Computed values

Crystal & Symmetry & Method & Ionization energy [eV] \\
\hline
tetragonal Hf2 O5 S2 Y2(001) slab & I4/mmm & r2SCAN & 6.93 \\